First-principles data

Q: What does G0W0@r2SCAN (with r2SCAN's spin-orbit coupling added) give for In₂GeSe (I4̄2d)?
A: The calculated min. direct gap (G0W0, incl. SOC) is 0.32 eV and the calculated G0W0+SOC direct–fundamental gap difference is 0.00 eV.

Q: What does r²SCAN give for RhSrSi₂ (P2₁/m)?
A: The magnetic moment per atom is 0.0 μB/atom.

Task: estimate the r2SCAN+rVV10 result for the (112) surface of SrAg2Sn2 (I4/mmm).
Answer: γ_surf 0.8 J m-2

Task: estimate the G0W0@HSE06 (with r2SCAN's spin-orbit coupling added) result for In2TeSe (P-6m2) (start: HSE06).
Answer: smallest direct quasiparticle gap from G0W0 on top of HSE06, including SOC 0.95 eV and Eg^dir − Eg (HSE06+G0W0, with SOC) 0.00 eV

Q: What does r2SCAN+U give for W₂VAlO₈ (P2/c)?
A: The crystal density is 7.74 g/cm³.

Q: What does r²SCAN give for interstitial Co in Hf5ZrN5 (C2/m)?
A: The binding energy of a single interstitial Co atom is -1.82 eV, the relaxation volume of one Co interstitial is 11.1 Å3 and the change in total magnetization of the cell upon insertion of one Co atom is 0.00 μB.

Q: What does r²SCAN give for Eu5Zr3S12 (P-62m)?
A: The contribution of {0001} to the surface area of the equilibrium crystal shape (ECS) is 0.0 %.

Q: What does r²SCAN give for ordered Ga₀.₅Al₀.₅Te (P6̄m2)?
A: The cell volume per atom is 32 A^3/atom.

Task: estimate the r²SCAN result for Zr6GaTe2 (P-62m).
Answer: cell volume per atom 22 A^3/atom

Task: estimate the r2SCAN+U result for CuCe₄Na₄Rb₇F₂₄ (P1).
Answer: formation energy from the elements -3.4 eV/atom

Task: estimate the RPBE result for the (110) facet of B3 MgSe.
Answer: hydrogen adsorption energy calculated with the RPBE functional 1.92 eV

Task: estimate the r²SCAN result for PtNiO₂ (R3̄m) (pH: 0).
Answer: electrosorption potential of H in r2SCAN 0.82 V and r²SCAN electrosorption valence of hydrogen 0.70